First-principles data

Task: estimate the vdW-DF2 result for a (0 1 0)-oriented surface of Ca3Pd4Sn2 (No. 12) (slab thickness = 6.8 Å) (remark: doubtful).
Answer: electronic DOS in a window of about ±0.2 eV centered on the Fermi energy 0.669 states/eV per atom

Q: What does rev-vdW-DF2 give for HfCrS2Te2 (No. 10) (remark: doubtful: the k-mesh, or the interpolation on it, may be too coarse)?
A: The electronic DOS in a window of about ±0.2 eV centered on the Fermi energy is 0.444 states/eV per atom and the spin polarisation of the electronic states near the Fermi level is 53.13 %.